Ba3Zn4Al4 [I-43m] by r2SCAN => mean Ba Bader volume 29.0 Å^3, mean Zn Bader volume 28.4 Å^3, mean Al Bader volume 19.2 Å^3
germanium(IV) sulfate (Ge(SO4)2) [R3, No. 146] by r2SCAN => mean Ge Bader volume 5.9 Å^3, mean S Bader volume 3.5 Å^3, mean O Bader volume 14.5 Å^3
Sn2ZnBeAs4 [I-42m, No. 121] by r2SCAN => conduction-band effective mass 0.14 mₑ
ordered Ba1.5Ca0.5Pd [C2/m, No. 12] by r2SCAN+rVV10 (remark: metallic, and in good metals electrons carry most of the heat) => Pugh ratio (K/G) 2.32, v_l 2.29 km/s, speed of sound (transverse waves) 1.20 km/s, mean acoustic wave velocity 1.34 km/s, Debye temperature 116 K, κ_ph,min 0.22 W m⁻¹ K⁻¹
Rb2TeI4 [I4/mmm, No. 139] by r2SCAN => E_g (r2SCAN, no SOC) 1.66 eV
AmPt6B2 [P6/mmm] by r2SCAN => Bader partial charge averaged over Am sites 1.56 e, Bader partial charge averaged over Pt sites -0.43 e, Bader partial charge averaged over B sites 0.50 e
Ce2RbBr8 [P-1, No. 2] by r2SCAN+U => spin polarization P of the electric current 100 %
wurtzite beryllium sulphide by HSE06 => theoretical minimum direct band gap 6.22 eV, theoretical band-gap energy (incl. SOC) 4.62 eV [expt.: BeS (F-43m): band gap = 5.5 eV]